Computed values

## KBiNO3Cl3 (space group P21/c)
r2SCAN meta-GGA results
bulk elastic modulus: 20 GPa

## VNi3Te4 (space group P-43m)
r2SCAN meta-GGA results
electric field gradient asymmetry η at the tellurium nucleus: 0.00

## VMg2N3 (space group C2/c)
r2SCAN meta-GGA results
average QTAIM atomic volume of Mg: 4.9 Å3
average QTAIM atomic volume of V: 7.4 Å3
average QTAIM atomic volume of N: 16.5 Å3

## Rb3PmB2O6 (space group P-3m1)
r2SCAN meta-GGA results
electron effective mass in the ab plane: 0.66 m₀
electron effective mass along [001]: 0.41 m₀

## MgLa4Te7 (space group Cm)
r2SCAN+rVV10 results
volume: 35 A^3/atom

## Y2Al3Sn4 (space group Cmce)
r2SCAN meta-GGA results
hyperbolic window width: 0.00 eV
average interband ε₂ between 800 and 2500 nm: 57

## Cd4NaAs3 (space group R-3m)
r2SCAN meta-GGA results
small-sphere absorption in water over the 400–700 nm range: 8.4 μm²/μm³
small-sphere absorption in water over the 700–1350 nm range: 2.0 μm²/μm³

## TaMnO4 (space group C2/m)
r2SCAN+U results
absolute value of the nuclear quadrupole coupling constant of tantalum: 1192 MHz
highest-frequency Ta NQR line: 240 MHz

## Co3V(PO4)4 (space group Pm)
r2SCAN+U results
number of electrons in occupied 2p states per O atom: 5.0
O 2p-band center vs. VBM (occupied states): -4.01 eV

## Ga2Cu2PtPdTi2 (space group P-4m2)
r2SCAN meta-GGA results
avg. Bader charge (Ti): 1.47 e
avg. Bader charge (Pd): -1.16 e
avg. Bader charge (Pt): -1.59 e
avg. Bader charge (Cu): -0.30 e
avg. Bader charge (Ga): 0.21 e

## RhAgF5 (space group C2/c)
r2SCAN meta-GGA results
average QTAIM atomic volume of Ag: 18.0 Å3
average QTAIM atomic volume of Rh: 11.1 Å3
average QTAIM atomic volume of F: 13.7 Å3

## RhRb4SbBr12 (space group P4/mmm)
r2SCAN+rVV10 results
average QTAIM atomic volume of Rb: 28.1 Å3
average QTAIM atomic volume of Rh: 14.5 Å3
average QTAIM atomic volume of Sb: 15.4 Å3
average QTAIM atomic volume of Br: 35.4 Å3